First-principles data

hafnium diantimonide [P4/nmm, No. 129], r2SCAN-relaxed structure by r2SCAN + Boltzmann transport with a constant mean free path (remark: not checked against measurements) => transverse ordinary magnetoresistance Δρ/ρ_0 (three-axis mean, B × mean free path = 100 T·nm) 1.5 %, transverse ordinary magnetoresistance Δρ/ρ_0 (three-axis mean, B × mean free path = 1000 T·nm) 53 %, orbital Δρ/ρ (B ∥ I, three-axis average, Bℓ = 100 T nm) 0.50 %, orbital Δρ/ρ (B ∥ I, three-axis average, Bℓ = 1000 T nm) 7.7 %
Ba1 Cd2 [Imma, No. 74], r2SCAN-relaxed structure, a < b < c by LAK + Boltzmann transport with a constant mean free path (remark: not checked against measurements) => transverse ordinary magnetoresistance Δρ/ρ_0 (three-axis mean, B × mean free path = 100 T·nm) 4.5 %, transverse ordinary magnetoresistance Δρ/ρ_0 (three-axis mean, B × mean free path = 1000 T·nm) 88 %, orbital Δρ/ρ (B ∥ I, three-axis average, Bℓ = 100 T nm) 2.3 %, orbital Δρ/ρ (B ∥ I, three-axis average, Bℓ = 1000 T nm) 28 %